We ran PBE+D3(BJ) on monoclinic AlB₂N₂P [Cm] (uniaxially strained by -0.5% along [001]) and found that its mean transverse strain is -0.013 %.
We ran DFT (PBEsol) on calcite-type ZnCO₃ (uniaxially strained by +0.5% along [11̄00]) and found that its mean transverse strain is -0.171 %.
We ran DFT (PBE) on hexagonal SnSrNa₂O₄ [P6̄m2] (uniaxially strained by +0.8% along [0001]) and found that its mean transverse strain is -0.136 %.
When trigonal GeSn₅ [P3m1] (uniaxially strained by -4.5% along [0001]) is calculated with DFT (PBEsol), the mean transverse strain is 1.225 %.
We ran DFT (PBE) on NiAs-type MoN [P63/mmc] (-4.5% uniaxial strain along [0001]) and found that its mean transverse strain is 1.445 %.
We ran DFT (PBEsol) on trigonal CrZrHfN₃ [P3m1] (uniaxially strained by +1.5% along [11̄00]) and found that its mean transverse strain is -0.411 %.
When trigonal ZnBeO₂ [P3m1] (uniaxially strained by -1.5% along [11̄00]) is calculated with DFT (PBE), the mean transverse strain is 0.432 %.
We ran PBE+D3(BJ) on trigonal ordered In₀.₆₂₅Ga₀.₃₇₅Se₀.₇₅S₀.₂₅ [P3m1] (uniaxially strained by -1.6% along [0001]) and found that its mean transverse strain is 0.215 %.
We ran DFT (PBE) on trigonal Ti₂ZrN₃ [P3̄m1] (uniaxially strained by +0.75% along [0001]) and found that its mean transverse strain is -0.219 %.
We ran DFT (PBEsol) on trigonal Al₂GaAs₃ [P3m1] (uniaxially strained by -1.6% along [11̄00]) and found that its mean transverse strain is 0.410 %.
We ran DFT (PBEsol) on TiWCr2C2 [P4mm] (+1.5% uniaxial strain along [110]) and found that its mean transverse strain is -0.268 %.
When In2AlP3 [P3m1] (+0.8% uniaxial strain along [0001]) is calculated with DFT (PBE), the mean transverse strain is -0.173 %.
We ran DFT (r2SCAN) on TaNbWC3 [P3m1] (-1.5% uniaxial strain along [0001]) and found that its mean transverse strain is 0.452 %.
We ran DFT (LDA) on tetragonal ordered Mg₀.₇₅Zn₀.₂₅O [P4/mmm] (uniaxially strained by -3% along [001]) and found that its mean transverse strain is 0.867 %.
When Co6ZrSiGe5 [P-6m2] (+1% uniaxial strain along [1-100]) is calculated with DFT (PBEsol), the mean transverse strain is -0.212 %.
When rhombohedral Ni₃CoSi₈ [R3̄m] (uniaxially strained by -1% along [100]) is calculated with DFT (LDA), the mean transverse strain is 0.328 %.
When rhombohedral Ga₂O₃ [R3̄] (uniaxially strained by -2.4% along [0001]) is calculated with DFT (PBEsol), the mean transverse strain is 0.421 %.
When trigonal ordered Ta₁.₅Nb₀.₅CN [P3m1] (uniaxially strained by -1% along [0001]) is calculated with DFT (PBE), the mean transverse strain is 0.451 %.
When trigonal Ge₂SbAsTe₅ [P3m1] (uniaxially strained by -1.6% along [11̄00]) is calculated with rev-vdW-DF2, the mean transverse strain is 0.506 %.
When rhombohedral ordered In₀.₇₅Al₀.₂₅P₀.₅Sb₀.₅ [R3m] (uniaxially strained by -1% along [112̄0]) is calculated with DFT (PBEsol), the mean transverse strain is 0.314 %.
When trigonal CrTi₂N₃ [P3̄m1] (uniaxially strained by +4.5% along [0001]) is calculated with DFT (PBE), the mean transverse strain is -0.988 %.
When wurtzite ZnS (uniaxially strained by +1.5% along [11̄00]) is calculated with DFT (PBE), the mean transverse strain is -0.416 %.
We ran DFT (PBEsol) on hexagonal Co₂Mg₉Ca [P6/mmm] (uniaxially strained by -1.6% along [11̄00]) and found that its mean transverse strain is 0.646 %.
We ran DFT (PBE) on rhombohedral BiRh₂Zr₂Sb [R3m] (uniaxially strained by +1.5% along [0001]) and found that its mean transverse strain is -0.447 %.
When hexagonal NbWS₃Te [P6̄m2] (uniaxially strained by -0.8% along [112̄0]) is calculated with PBE+D3(BJ), the mean transverse strain is 0.183 %.
When hexagonal MoTiN₂ [P6̄m2] (uniaxially strained by +1% along [0001]) is calculated with DFT (PBE), the mean transverse strain is -0.266 %.
We ran DFT (PBEsol) on CuPt-ordered Ga₀.₅Al₀.₅As [R3m] (uniaxially strained by +0.75% along [0001]) and found that its mean transverse strain is -0.152 %.
When HgZnSe2 [P3m1] (+1% uniaxial strain along [0001]) is calculated with DFT (PBEsol), the mean transverse strain is -0.322 %.
When trigonal ordered SnSSe₀.₅Te₀.₅ [P3m1] (uniaxially strained by -1% along [0001]) is calculated with PBE+D3(BJ), the mean transverse strain is 0.149 %.
We ran DFT (PBEsol) on rhombohedral TaAgO₃ [R3̄c] (uniaxially strained by +3% along [11̄00]) and found that its mean transverse strain is -1.407 %.
We ran DFT (PBEsol) on trigonal ordered CoPdSi₀.₅Ge₀.₅ [P3m1] (uniaxially strained by -1.5% along [0001]) and found that its mean transverse strain is 0.447 %.
We ran PBE+D3(BJ) on hexagonal MoSSe [P6̄m2] (uniaxially strained by -1.6% along [11̄00]) and found that its mean transverse strain is 0.300 %.